Computed values

With r²SCAN+rVV10, we obtain for the (0001) facet of trigonal Hf2Se (hafnium selenide) (space group P-3m1) a WF of 4.98 eV.
With r²SCAN+rVV10, we obtain for the (221) facet of cubic CaSn3 intermetallic (space group Pm-3m) a WF of 3.72 eV.
Calculations on the (10-1) surface of K2ThC6 (space group C2/c) with r²SCAN+rVV10 yield a WF of 1.94 eV.
Calculations on the (0001) facet of hexagonal Pt3GaTe2 (platinum gallium telluride) (space group P63/mmc) with r2SCAN yield a WF of 4.19 eV.
With r2SCAN, we obtain for the (11-20) facet of hexagonal TiCuSn intermetallic (space group P63mc) a WF of 4.44 eV.
Calculations on the (310) facet of B2 LiAl with r²SCAN+rVV10 yield a WF of 3.55 eV.
Calculations on the (101) facet of tetragonal LiNi2P2 (lithium nickel phosphide) (space group I4/mmm) (no spin) with PBE yield a WF of 3.78 eV.
With r2SCAN, we obtain for the (11-20) facet of hexagonal Zr5CuSn3 intermetallic (space group P63/mcm) a WF of 4.20 eV.
Calculations on the (0001) facet of hexagonal CaLu2Cu3Si3 (calcium lutetium copper silicide) (space group P-6m2) with r2SCAN yield a WF of 2.03 eV.
With r2SCAN, we obtain for the (001) facet of monoclinic Ba2PtAg intermetallic (space group P21/m) a WF of 2.02 eV.
Calculations on the (011) facet of orthorhombic Ti3Pt5 intermetallic (space group Ibam) with r2SCAN yield a WF of 4.68 eV.
With r2SCAN, we obtain for the (11-20) facet of hexagonal DyCoSi3 (dysprosium cobalt silicide) (space group P-6m2) (no spin) a WF of 4.05 eV.
Calculations on the (112) facet of orthorhombic Ca2Pd2Cd intermetallic (space group Immm) with r2SCAN yield a WF of 3.22 eV.
Calculations on the (100) facet of cubic Ag (space group Fm-3m) with r2SCAN yield a WF of 4.22 eV. Measurements on it find a work function of 4.64 eV (fcc, single crystal, (100) face).
With r2SCAN, we obtain for the (100) facet of monoclinic Sr2Pd6Tl intermetallic (space group C2/m) a WF of 3.56 eV.
Calculations on the (010) facet of orthorhombic SrMg2Pd intermetallic (space group Cmcm) with r²SCAN+rVV10 yield a WF of 2.58 eV.
With PBE, we obtain for the (20-21) facet of hexagonal LaSi2 (lanthanum silicide) (space group P6/mmm) a WF of 3.76 eV.
With PBE, we obtain for the (0001) surface of LiLa2Ir3 (space group R-3m) a WF of 2.32 eV.
With r²SCAN+rVV10, we obtain for the (010) facet of orthorhombic NbGeB (space group Cmcm) a WF of 4.46 eV.
With r²SCAN+rVV10, we obtain for the (010) facet of orthorhombic La2C2Te (space group Cmcm) a WF of 3.23 eV.
With r2SCAN, we obtain for the (110) facet of Heusler YPd2Sn a WF of 3.45 eV.
With r2SCAN, we obtain for the (100) facet of C15 Au2Pb a WF of 4.02 eV.
With r²SCAN+rVV10, we obtain for the (01-11) facet of trigonal Pt2In3 intermetallic (space group P-3m1) a WF of 4.28 eV.
With PBE, we obtain for the (10-14) facet of rhombohedral SrYTe2 (strontium yttrium telluride) (space group R-3m) a WF of 2.72 eV.